Simulation summary

When the reaction GeH4(g) → GeH3* + H* (dissociative adsorption) at the two atoms of one dimer (bare Si and bare Si) on 2×1-reconstructed clean Si(001) (surface cell area 2.36 nm²) is calculated with RPBE//r²SCAN+rVV10 (remark: not checked against measurements), the adsorption energy before reaction (negative if bound) is -0.04 eV and the reaction energy (from the separated reactants to the product) is -1.77 eV.
When the reaction O-H* + BBr3 → O-BBr2* + HBr (first ligand exchange) on α-cristobalite SiO2(101) terminated by 4.9 non-geminal single silanol groups per nm² (surface cell area 1.63 nm²) is calculated with rev-vdW-DF2//r²SCAN+rVV10 (remark: not checked against measurements), the adsorption energy before reaction (negative if bound) is -0.68 eV, the reaction energy (from the separated reactants to the separated products) is -0.66 eV, the reaction energy (from the separated reactants to the separated products, at the best site found) is -0.74 eV, the reaction energy (from the separated reactants to the adsorbed products, before desorption) is -1.04 eV and the desorption energy of the gaseous product is 0.38 eV.